First-principles data

formula  symmetry  functional  remark  ΔEf [eV per atom]
BaZnO2  Cmcm  optB88-vdW  -  -2.43
tetragonal MgTaRu2  P4/mmm  r²SCAN  -  -0.39
C54 RuAl2  -  GGA-PBEsol  -  -0.69
Be2CdPbSe4  I-4  r²SCAN+rVV10+SOC  -  -0.65
tetragonal Pt2CdCu  P4/mmm  HSE  doubtful: it includes the strain energy of another functional's geometry  -0.32
tetragonal TiMoGe  I4/mmm  vdW-DF-C09  doubtful: it includes the strain energy of another functional's geometry  -0.45
monoclinic Ra2MgCaSe4  P2/m  GGA-PBEsol  -  -1.68
ZrNbMoRu  F-43m  HSE  -  -0.37
rhombohedral Ag3SeF  R3  PBEsol+D3  doubtful: it relaxed to a cell whose proportions differ from the given one's by over 8%  -0.37
tetragonal MgAgZn  I4mm  rSCAN  doubtful: it includes the strain energy of another functional's geometry  -0.12
hexagonal CsScS2  P63/mmc  GGA-PBEsol  -  -1.78
tetragonal Ta2Pd  P4/nmm  r²SCAN  -  -0.27
tetragonal BaIn2O2  I41/amd  HSE  -  -0.98
monoclinic Cd3HgSn4S4  Cm  r²SCAN  doubtful: it includes the strain energy of another functional's geometry  -0.22
NbFeNiSi2  I-4m2  HSE  -  -0.29
InBi5S2Se2Te5  Cm  rVV10  -  -0.31
tetragonal Au5AgGa  P4/mmm  TM  doubtful: it includes the strain energy of another functional's geometry  -0.04
SnAs2S2Te2  R3m  HSE  doubtful: it includes the strain energy of another functional's geometry  -0.01
Sc8SiC5  I-4  DFT-LDA  doubtful: it includes the strain energy of another functional's geometry  -0.46
rhombohedral Cu2Ni3Sn2  R-3m  r²SCAN  -  -0.01
PdIn2  P4/mmm  HSE  doubtful: it includes the strain energy of another functional's geometry  -0.50
trigonal Pt2Zn2Sn  P-3m1  SevenNet-0 (machine-learned potential)  -  -0.44
rhombohedral CaVO2  R-3m  MS-B86bl  not the ground state; doubtful: it includes the strain energy of another functional's geometry  -2.29
PdAg3  Pm-3m  r²SCAN  -  -0.07